{"formula": "TiN(001)/Si3N4(10−10) (β-silicon nitride structure)", "xc": "r²SCAN+rVV10 with HSE06 band edges", "n-type Schottky barrier height [eV]": 3.33}
{"formula": "ScAl3 on N-terminated diamond(110)", "xc": "r²SCAN with HSE06 band edges", "remark": "this method failed its lab check", "n-type Schottky barrier height [eV]": 2.00, "p-type Schottky barrier height [eV]": 3.30}
{"formula": "trigonal V6C5(0001)/orthorhombic SrCO3(100)", "xc": "r²SCAN+rVV10 with HSE06 band edges", "remark": "this method failed a lab check: a barrier's change between two metals on one substrate", "n-type Schottky barrier height [eV]": 2.47, "p-type Schottky barrier height [eV]": 3.93}
{"formula": "Pt2Si on N-terminated diamond(001)", "xc": "r²SCAN with HSE06 band edges", "remark": "this method failed its lab check", "n-type Schottky barrier height [eV]": 3.27, "p-type Schottky barrier height [eV]": 2.03}
{"formula": "Pm-3m TmMg(110) on Cmcm AgCuS(110)", "xc": "r²SCAN+rVV10 with HSE06 band edges", "remark": "this method failed a lab check: a barrier's change between two metals on one substrate; 4f levels left out", "n-type Schottky barrier height [eV]": 0.27, "p-type Schottky barrier height [eV]": 0.86}
{"formula": "Rh(001)/GeO2(100) (rutile structure)", "xc": "r²SCAN+rVV10 with HSE06 band edges", "n-type Schottky barrier height [eV]": 0.81}
{"formula": "Al on GaN(0001)", "xc": "r²SCAN with HSE06 band edges", "remark": "this method failed its lab check", "n-type Schottky barrier height [eV]": 0.12, "p-type Schottky barrier height [eV]": 3.04, "measured": "Al on GaN: Schottky barrier for electrons = 0.8 eV (chemically cleaned, air-exposed surface, SXPS), Schottky barrier for holes = 2.5 eV (p-type, chemically cleaned, air-exposed, SXPS)"}
{"formula": "Ag(111)/Li2O(110) (antifluorite type)", "xc": "r²SCAN+rVV10 with HSE06 band edges", "n-type Schottky barrier height [eV]": 3.85}
{"formula": "Pt(111)/MgCO3(10−14) (calcite type)", "xc": "r²SCAN+rVV10 with HSE06 band edges", "n-type Schottky barrier height [eV]": 3.73}
{"formula": "Ni(001) on SrO-ended SrTiO3(001) (cubic perovskite structure)", "xc": "r²SCAN+rVV10 with HSE06 band edges", "n-type Schottky barrier height [eV]": 0.79}
{"formula": "Mo2N on β-Ga2O3(010)", "xc": "r²SCAN with HSE06 band edges", "remark": "this method failed its lab check", "n-type Schottky barrier height [eV]": 0.59, "p-type Schottky barrier height [eV]": 3.59}
{"formula": "cubic Fe3Si(110)/cubic AlSb(110)", "xc": "r²SCAN+rVV10 with HSE06 band edges", "remark": "this method failed a lab check: a barrier's change between two metals on one substrate", "n-type Schottky barrier height [eV]": 0.91, "p-type Schottky barrier height [eV]": 0.64}
{"formula": "SiGe(001) contacted by Mo2S3", "xc": "r²SCAN with HSE06 band edges", "remark": "this method failed its lab check", "n-type Schottky barrier height [eV]": 0.53, "p-type Schottky barrier height [eV]": 0.51}
{"formula": "amorphous Al0.7Y0.3O0.91N0.39 on 4H-SiC", "xc": "r²SCAN with hybrid band edges", "remark": "a learned potential made the glass; this method failed a lab check: barrier for electrons", "electron tunneling barrier [eV]": 0.515}
{"formula": "cubic Co2FeAl(110)/cubic AlAs(110)", "xc": "r²SCAN+rVV10 with HSE06 band edges", "remark": "this method failed a lab check: a barrier's change between two metals on one substrate", "n-type Schottky barrier height [eV]": 0.76, "p-type Schottky barrier height [eV]": 1.22}
{"formula": "4H-SiC(000-1) contacted by Ag3Sb", "xc": "r²SCAN with HSE06 band edges", "remark": "this method failed its lab check", "n-type Schottky barrier height [eV]": 2.84, "p-type Schottky barrier height [eV]": 0.30}